InGaZnO4 (amorphous, low density, 5.24 g/cm³), O atom (bonded to 3 In; 3.34 Å from the defect) at interstitial H (charge -1; as H on metal; nearest metals Ga at 1.6 Å, Zn at 1.7 Å, In at 3.3 Å, Ga at 3.4 Å and In at 3.4 Å)
functional: r²SCAN
remark: such values missed their lab check; a learned potential made the glass; usually not the lowest form at this charge
quadrupole coupling C_Q of ¹⁷O: 5.00 MHz
field-gradient asymmetry η: 0.23